a-InGaZnO4 (cooling rate 270 K/ps), O atom (bonded to 1 In and 2 Ga; 3.83 Å from the defect) at an O vacancy holding one H (charge -1; as H on metal; the missing O was bonded to 2 In and 1 Ga; nearest metals In at 1.8 Å, Ga at 2.1 Å, In at 2.4 Å, In at 3.5 Å and Ga at 3.5 Å) | r²SCAN (remark: such values missed their lab check; a learned potential made the glass; it may ionize in a larger cell; metals trap two of the electrons, and in HSE06 such forms are almost never as stable as charge +1) | ¹⁷O NMR quadrupolar coupling parameter C_Q 4.39 MHz | asymmetry parameter η of the electric field gradient tensor 0.76